{"compound": "Ta2Si", "space_group": "I4/mcm", "system": "free-standing 0.29 nm thick (110) film, 3 atomic layers, both faces Ta-terminated and cut 0.75 Å above the next Si layer, in a competing spin state with moments of up to 0.14 μB that sum to 0.26 μB", "method": "RPBE on rescaled r2SCAN geometries", "remark": "the relaxation wasn't fully converged; functionals differ widely on its moments", "relative energy per cell of 4 atoms (reference spin state: largest moment 0.13 μB, sum of moments 0.16 μB) [eV]": 0.00}